DFT results

Formula & Case & Method & Remark & Result \\
\hline
amorphous C58Si42 at 2.582 g/cm³ & - & r2SCAN+rVV10 & a learned potential made the glass & specific heat capacity in the harmonic approximation at 100 K 0.168 J g⁻¹ K⁻¹; specific heat capacity in the harmonic approximation at 150 K 0.344 J g⁻¹ K⁻¹; specific heat capacity in the harmonic approximation at 200 K 0.512 J g⁻¹ K⁻¹; specific heat capacity in the harmonic approximation at 250 K 0.657 J g⁻¹ K⁻¹; specific heat capacity in the harmonic approximation at 300 K 0.775 J g⁻¹ K⁻¹; specific heat capacity in the harmonic approximation at 400 K 0.945 J g⁻¹ K⁻¹ \\
Zr$_{67}$Mo$_{23}$Si$_{10}$ metallic glass & - & r2SCAN meta-GGA & a learned potential made the glass & material density 6.972 g/cm3; average coordination number Z 12.377; mean bond length 3.091 angstrom; formation energy per atom (E$_{form}$) -0.056 eV/atom \\
a-In$_6$Se$_{94}$ & - & r2SCAN+rVV10 & a learned potential made the glass & material density 4.41 g/cm3 \\
a-Ga$_{40}$O$_{60}$ & Cu interstitial, mean across sites & HSE06 hybrid DFT & this method failed its lab check; a learned potential made the glass; often metastable & ε(+1/−1) − E$_v$ 4.14 eV; E$_c$ − ε(+1/−1) -0.38 eV \\